Simulation summary

compound; space group; system; method; theoretical widest gap near the Fermi level [eV]; theoretical gap between filled and empty levels [eV]
tetragonal BaCuAsS4; #82; S_i⁰, 28 atoms/cell; DFT-LDA; 1.100; 1.100